Simulation summary

[rev-vdW-DF2] clean Ir(111) surface, band of the bend of CH bonded to two C, Ir and Pt (mixed with the bend of CH bonded to two C and Pt; twist of CH2 bonded to C and Ir; the 2nd highest in wavenumber of 5 such; one mode per cell) at the reacting site after the step Pt(MeCp)Me3 → C9H15Pt* + H* (Pt(MeCp)Me3 dissociates at a C-H bond of the ring's methyl), 1.0 nm² cell (remark: not checked against measurements; the product may have lower forms): infrared intensity per cell for polarization perpendicular to the surface = 0.0 km/mol